First-principles data

According to PBEsol on r²SCAN geometries, vacancy-assisted copper migration in TiRu (Pm-3m) (Ti sublattice, paired with V_Ti, rich limits at the elemental references or the onset of spontaneous vacancy formation, other compounds not considered) (remark: the same calculation in r2SCAN missed its lab check; may not be converged with the cell's size; an upper bound; diffusion in real samples may be far faster) has an activation energy of diffusion with equilibrium vacancies (Ru-rich) of 5.32 eV and an activation energy of diffusion with equilibrium vacancies (Ti-rich) of 6.83 eV.
At the CCSD(T)//ωB97X-D3(BJ) level, the process CoH(CO)3(g) + e⁻ → Co(CO)3(g) + H⁺(g) + 2e⁻ (remark: not checked against measurements; some of this molecule's thresholds have a large triples correction; spin-contaminated) shows a thermochemical threshold energy at 0 K of 16.27 eV.
According to RPBE, Cl substituting for Si at the coincidence interface of B20 CoSi(001) with bcc Ta(110) (Γ = 1/1.15 atoms/nm², 6:15 interface supercell, twisted by 1°, Ta lattice strained 2.7% and -3.2%) (remark: the same calculation in r2SCAN missed its lab check; an idealized interface, with no sites tried inside the Ta; the interface was relaxed in a higher electronic state; the host has moments that may be an artifact; the conductor would break within itself first) has a Rice-Wang change in the work of separation per solute atom (negative if embrittling) (solute on the Ta fracture surface) of -3.07 eV.
According to PBE0-D3(BJ)/SMD//B3LYP-D4, the aqueous cleavage of the Hf-O bond of Hf(OH)3-OTi(OH)3 (a cluster model of doped or mixed HfO2) by water (3 further explicit waters, in pure water, hydrolysis) (remark: this method missed its lab check; the metal has fewer neighbors than in many solids, so may react far more easily than its film; the metal may hold too few waters; ωB97M-V's barriers on metals are below measured ones; forms with a further bridge, which can be much lower, were left out) has a Gibbs energy barrier at 25 °C (largest rise from the reactants or any minimum reached first) of 66.9 kJ/mol and a log10 of the Eyring rate per bond in s⁻¹ (25 °C, in pure water) of 1.1.
At the r²SCAN+rVV10//rev-vdW-DF2 level, CNH2 adsorbed on Al/Ir-terminated IrAl(110) (remark: the same calculation in rev-vdW-DF2 missed its lab check) shows a formation energy (against CH4(g), NH3(g) and H2(g)) of 1.07 eV.
According to LAK + Boltzmann transport with a constant mean free path, rhodplumsite (Pb2Rh3S2) (r2SCAN lattice parameters and atomic positions) (remark: the same calculation in r2SCAN missed its lab check) has an apparent carrier density from the size of the mean Hall coefficient at 295 K of 1.33 ×10²² cm⁻³ and a Hall mobility at 295 K per nm of mean free path of 1.96 cm²/(V s).
At the HSE06 on r²SCAN geometries level, an In atom (neighbours O at 2.11, 2.15, 2.16 and 2.17 Å; nearest metal Zn at 3.00 Å; 1.97 Å from the defect) with the most spin in its sphere at an O vacancy (charge +1; the missing O was bonded to 2 In and 2 Zn; nearest metals In at 2.0 Å, Zn at 2.3 Å, Zn at 2.5 Å, In at 2.7 Å and Zn at 3.2 Å) in non-crystalline In-Zn oxide of metal composition In:Zn = 1:2 (remark: a learned potential made the glass; it may ionize in a larger cell; this form is never the stable one in HSE06) shows a net s spin on the atom (in its PAW sphere) of 0.078 electrons, a net p spin on the atom (in its PAW sphere) of 0.060 electrons and a net d spin on the atom (in its PAW sphere) of 0.014 electrons.
At the HSE06-D3(BJ)//r²SCAN+rVV10 level, a full inhibitor layer of iodoethane (bound by EtI + H* → C2H5* + HI) on amorphous Si3N4 film surface with NH2 and NH site densities of 4.3 and 4.3 nm⁻², respectively (5.2 molecules per nm² in a 1.16 nm² surface cell) (remark: r2SCAN+rVV10 missed its lab check on layers' densities and losses; one patch of a glass that a learned potential made; the full layer is unfavourable at 200 °C and 100 Pa; the slab has a lower form; this layer may not form) shows a mean reaction energy per molecule of 0.19 eV and a reaction energy of putting back the most weakly held molecule of 0.43 eV.
According to RPBE, F at the Σ13 symmetric tilt grain boundary of bcc Mo with boundary plane (431) and tilt axis [-111] (1.01 nm² per solute atom) (remark: only its sign in r2SCAN was checked against measurements) has a Rice-Wang change in the work of separation per solute atom (negative if embrittling) (solute left where the cleavage finds it) of -3.06 eV.
According to transition-state theory on rev-vdW-DF2//r²SCAN+rVV10, bis(ethylcyclopentadienyl)ruthenium adsorbed on a full inhibitor layer of acetylacetone (enol) (bound by Hacac + OH* → C5H7O2* + H2O; 2.8 per nm²) on model native oxide of Cu: Cu2O(100), bridging OH coverage 5.6 per nm² (1.43 nm² supercell, gas pressure 10 Pa) (remark: not checked against measurements; with estimated vibrations) has a log10 of the equilibrium fractional coverage by the intact molecule, ignoring reactions (250 °C) of -9.9.
At the rev-vdW-DF2 with HSE06 band edges level, scandium incorporated on the magnesium sublattice (Sc_Mg) in ZnMgO2 (Pmc2_1) (ordered compound, μi set to the pure elements) (remark: not checked against measurements) shows a formation energy with Fermi level in mid gap of -2.64 eV and a most stable charge with Fermi level in mid gap of 1 e.
At the rev-vdW-DF2 level, the reaction Ru(Me-amd)(CO)* → Ru(Me-amd)* + CO* on Ru(0001) (Me-amd: N,N'-dimethylacetamidinate) (remark: this method missed its lab check; close to its periodic image, so may depend on the cell's size) shows an activation barrier from the adsorbed reactant of 0.29 eV.